the Boltzmann equation for a metal (on r2SCAN's electron-phonon coupling, with PBEsol's spin-orbit correction) run on SrIrP (P213) finished: mean free path of electrons at 300 K in r2SCAN, with any correction for spin-orbit coupling = 8.8 nm, phonon-limited resistivity at 300 K = 47.66 μΩ cm, resistivity at 300 K of a square wire 8 nm wide in r2SCAN, with any correction for spin-orbit coupling = 82.7 μΩ cm, Drude lifetime of the electrons at 300 K in r2SCAN, with any correction for spin-orbit coupling = 17.7 fs, ratio of the highest to the lowest resistivity by direction in r2SCAN, with any correction for spin-orbit coupling = 1.00, phonon-limited resistivity at 300 K along the best direction in r2SCAN, with any correction for spin-orbit coupling = 47.66 μΩ cm
the Boltzmann equation for a metal (on r2SCAN's electron-phonon coupling, with PBEsol's spin-orbit correction) run on hexagonal O1 Sn3 Zr5 (No. 193) finished: mean free path of electrons at 300 K in r2SCAN, with any correction for spin-orbit coupling = 3.8 nm, phonon-limited resistivity at 300 K = 75.66 μΩ cm, resistivity at 300 K of a square wire 8 nm wide in r2SCAN, with any correction for spin-orbit coupling = 44.0 μΩ cm, Drude lifetime of the electrons at 300 K in r2SCAN, with any correction for spin-orbit coupling = 8.4 fs, ratio of the highest to the lowest resistivity by direction in r2SCAN, with any correction for spin-orbit coupling = 4.13, phonon-limited resistivity at 300 K along the best direction in r2SCAN, with any correction for spin-orbit coupling = 37.44 μΩ cm
phonons alone in r2SCAN, at 300 K run on YNiIn (P-62m) finished: mean free path of electrons at 300 K in r2SCAN, with any correction for spin-orbit coupling = 3.8 nm, phonon-limited resistivity at 300 K = 47.06 μΩ cm
phonons alone in r2SCAN, at 300 K run on trigonal Al2 Co2 Ge1 (No. 164) finished: mean free path of electrons at 300 K in r2SCAN, with any correction for spin-orbit coupling = 10.0 nm, phonon-limited resistivity at 300 K in r2SCAN, with any correction for spin-orbit coupling = 11.41 μΩ cm